{"formula": "CeFe2Si2", "sg": "I4/mmm", "xc": "DFT (r2SCAN)", "atomic volume [Å³/atom]": 16}
{"formula": "CrK2MnO4", "sg": "Pc", "xc": "r²SCAN+U", "atomic volume [Å³/atom]": 16}
{"formula": "CuRbS3Zr", "sg": "Cmmm", "xc": "r²SCAN+rVV10", "atomic volume [Å³/atom]": 22}
{"formula": "Sc5Ga3", "sg": "I4/mcm", "xc": "DFT (r2SCAN)", "atomic volume [Å³/atom]": 21}